Q: What does r²SCAN give for Ga24IrNb7 (P4/mmm, no. 123)?
A: The shear modulus G is 77 GPa and the Young's modulus is 195 GPa.

Task: estimate the r²SCAN result for Cu2HfSi2 (I4/mmm, no. 139).
Answer: shear modulus G 71 GPa and Young's modulus 186 GPa